First-principles data

Q: What does GGA-PBEsol give for In substituting for Zr in a sheet of ZrPtSSe3 (1 in 6)?
A: The substitution energy E_sub is 3.47 eV.

Q: What does sX-LDA give for the point defect Rb_{Ca} (q = 0) in tetragonal Rb2CaMgBi2 (P-4m2) (24-site supercell)?
A: The calculated HOMO-LUMO energy gap ΔEHL is 0.000 eV, the total spin magnetic moment of the cell is 1 Bohr magnetons and the highest spin magnetic moment among all atomic sites is 0.136 Bohr magnetons.

Q: What does HSE06 give for orthorhombic Cd2HgS3(100) surface (Cmc21) (film thickness 18.6 Å)?
A: The EA is 4.40 eV.

Task: estimate the PBEsol+D3(BJ) result for P substituting for O (2-fold site) in BaO8Cl2 (Fddd) (1 in 32) (remark: doubtful: it includes the strain energy of another functional's geometry).
Answer: substitution energy E_sub 4.86 eV

Q: What does AM05 give for the point defect Pt_{Ni} (site 1 of 4) in tetragonal Mn3Fe3Co2Ni4 (P4mm) (12.5% Pt substitution)?
A: The density of states N(E) averaged over approximately EF ± 0.4 eV is 1.242 states/eV per atom, the DOS spin polarization near EF is 10.29 %, the total spin magnetic moment of the cell is 24.03 Bohr magnetons and the highest spin magnetic moment among all atomic sites is 2.520 Bohr magnetons.

Task: estimate the PET-OMAD-S (machine-learned potential) result for hexagonal InAl2C(10-10) surface (P63/mmc) (film thickness 5.4 Å).
Answer: γ_surf 0.93 J m-2

Task: estimate the HSE06 result for the (100) surface of CaAg2Ga2 (P4/nmm) (8.6 Å film) (remark: doubtful: it includes the strain energy of another functional's geometry).
Answer: γ_surf 0.85 J m-2

Task: estimate the PET-MAD-S 1.6+D3(BJ) (machine-learned potential) result for cubic NaSr2O6At (Fm-3m).
Answer: Poisson's ratio (Voigt–Reuss–Hill average) 0.211, polycrystalline longitudinal sound velocity 5.539 km/s, isotropic aggregate VS 3.354 km/s and Debye temperature from elastic constants 457.0 K

Q: What does LDA give for tetragonal Zr2TiAu(110) surface (P4/mmm) (film thickness 8.8 Å) (remark: doubtful: it includes the strain energy of another functional's geometry)?
A: The γ_surf is 1.82 J m-2.

Q: What does r²SCAN give for tetragonal Hf3ZrPd2(110) surface (P4mm) (film thickness 9.3 Å)?
A: The density of states N(E) averaged over approximately EF ± 0.2 eV is 0.700 states/eV per atom.

Task: estimate the r²SCAN result for the point defect V_{La} (q = 0) in double perovskite MgLa2GeO6 (30-site supercell).
Answer: avg. 1NN radial relaxation around the defect (+ outward, − inward) 0.148 Å and largest host-atom relaxation distance 0.151 Å

Task: estimate the r2SCAN+rVV10 result for tetragonal Au5AgZn4 (P4/mmm).
Answer: density of states N(E) averaged over approximately EF ± 0.4 eV 0.230 states/eV per atom

Task: estimate the N12 result for a slab cut parallel to the (110) plane of TaRh2Al (≈10 Å thick, Al → Ga substitution at the outermost Al sites).
Answer: workfunction 4.26 eV

Task: estimate the vdW-DF-cx result for the point defect Cl_{O} (4-fold site) in orthorhombic Mg2BiVO6 (Cmcm) (1 out of 24).
Answer: total spin magnetic moment of the cell 0.997 Bohr magnetons and highest spin magnetic moment among all atomic sites 0.343 Bohr magnetons

Q: What does GGA-PBEsol give for vanadium replacing Ti (6-fold site) in cubic Ti2Ni (Fd-3m) (1 out of 16)?
A: The substitution energy E_sub is 0.25 eV.

In experiments on MnNiF6 (R-3), the saturation moment per atom is 0.569 μB (LiSbF6 type, 4.2 K, magnetization vs 1/H).
Q: What does HSE06 give for MnNiF6 (R-3)?
A: The magnetic moment per atom is 0.62 μB/atom.